First-principles data

formula & symmetry & system & theory & E − E(R3 order, 100% unlike pairs) [meV per atom] \\
\hline
NbTaLi₂O₆ & No. 146 & R3 configuration, 77% heteroatomic pairs & MACE-MPA-0 (machine-learned potential) & 47.62 \\